DFT results

Ca2SnO4 (calcium orthostannate) in Pbam, substitutional Cu on the Ca site, 1 in every 8 substituted | PBEsol+SOC | total spin magnetic moment of the cell: 0.997 μB | largest local spin magnetic moment μ_spin: 0.566 μB | maximum magnitude of the site-projected orbital moment: 0.035 μB